Simulation summary

PET-MAD-S 1.6+D3(BJ) (machine-learned potential) gives rhombohedral LaGaO3 in No. 167 (-1.2% (0001) biaxial strain) a strain-induced change in total energy of 4.014 meV/atom and a ⟨σ∥⟩ (tension positive) of -4.672 GPa.

MACE-MPA-0 (machine-learned potential) predicts that LaYO3 in P-3m1 (+3.6% biaxial strain in the (0001) plane) has a strain-induced change in total energy of 24.62 meV/atom and a ⟨σ∥⟩ (tension positive) of 6.590 GPa.

DFT-PBEsol predicts that Be3Na2S4 in No. 187 (+2.4% (0001) biaxial strain) has a strain-induced change in total energy of 10.28 meV/atom and a ⟨σ∥⟩ (tension positive) of 3.435 GPa.

DFT-PBEsol predicts that chalcopyrite ZnGeAs2 (-0.5% (110) biaxial strain) has a strain-induced change in total energy of 0.556 meV/atom and a ⟨σ∥⟩ (tension positive) of -0.735 GPa.